{"formula": "La1 Sc1 Te4 Y2", "sg": "P2/m", "xc": "r2SCAN+rVV10", "D(EF) with spin-orbit interaction [per eV per atom]": 0.66}